First-principles data

We ran r²SCAN on NbO(AsO4) in P4/n and found that its stiffness coefficient c11 is 175 GPa, its stiffness coefficient c12 is -21.5 GPa, its stiffness coefficient c13 is 30.1 GPa, its stiffness coefficient c33 is 102 GPa, its stiffness coefficient c44 is 46.7 GPa and its stiffness coefficient c66 is 52.4 GPa. We ran r²SCAN on YCoZn11 in C2/m and found that its average Bader volume of Y is 15.8 Å^3, its average Bader volume of Co is 13.6 Å^3 and its average Bader volume of Zn is 14.8 Å^3.